Computed values

| Compound | Symmetry | System | Theory | Result |
|---|---|---|---|---|
| Zn₅Cu₄Fe | No. 123 | - | r2SCAN meta-GGA | ρλ along the worst axis 10.3 ×10⁻¹⁶ Ω m²; spin polarization of the current 37 % |
| PtEu₂Si₃ | No. 191 | - | r2SCAN meta-GGA | Eu 5d partial density of states at the Fermi level per eV per Eu atom 0.28; Eu 4f partial density of states at the Fermi level per eV per Eu atom 1.62; Pt 5d partial density of states at the Fermi level per eV per Pt atom 0.22; Si 3p partial density of states at the Fermi level per eV per Si atom 0.22 |
| LiMgPtSb | F-43m | - | r2SCAN meta-GGA | theoretical E_gap with SO coupling 0.00 eV |
| Cd₃Na₄Se₅ | No. 62 | - | r²SCAN+rVV10 shifted to the HSE06 gap | long-wavelength refractive index 2.32; ε_∞ 5.37; n at 589 nm 2.60; optical birefringence (λ → ∞) 0.020; optical anisotropy Δn (589 nm) 0.034; direct-transition absorption onset at α = 1 × 10⁴ cm⁻¹ 2.07 eV |
| Gd₂CaO₄ | No. 63 | - | r2SCAN meta-GGA | Bader volume averaged over Ca sites 12.4 Å3; Bader volume averaged over Gd sites 14.6 Å3; Bader volume averaged over O sites 15.3 Å3 |
| Cu₂Mn₂Sr₃Sb₄ | No. 164 | 121Sb nuclear gamma resonance (NGR) spectrum | r²SCAN+rVV10 | mean isomer shift δ with respect to InSb 1.80 mm/s |
| CaZnAs2 | P4/nmm | - | r2SCAN meta-GGA | real part of the dielectric function at 633 nm 4.0; imaginary permittivity ε″ at 633 nm 2.4 |
| BaCaLaSbO6 | P-1 | - | r2SCAN meta-GGA | shortest Sb–O bond length 1.98 Å; shortest La–O bond length 2.33 Å; shortest Ca–O bond length 2.38 Å; shortest Ba–O bond length 2.64 Å |
| AlNi₆B₂ | No. 71 | - | r2SCAN meta-GGA | plasma frequency ω_p 2.71 eV; root mean square (RMS) electron velocity on the Fermi surface 2.61 ×10⁵ m/s; λ × ρ_0 18.8 ×10⁻¹⁶ Ω m²; lowest free-carrier plasma energy 2.27 eV; highest plasma frequency ω_p in any direction 2.94 eV; product of resistivity and electron mean free path along the most favourable axis 16.6 ×10⁻¹⁶ Ω m² |
| Ca₃GeO₄Cl₂ | No. 62 | - | r2SCAN meta-GGA | formation enthalpy -2.78 eV atom⁻¹ |
| Pb₂VO₉P₂ | No. 14 | - | r²SCAN+U | E_hull 0.0 meV/atom; crystallographic density D_x 5.78 g cm⁻³; formation energy with SOC -2.248 eV atom⁻¹ |
| indium orthotantalate | No. 65 | - | r2SCAN meta-GGA | theoretical smallest valence-to-conduction band separation at the same k-point 3.05 eV; theoretical E_gap with SO coupling 3.05 eV |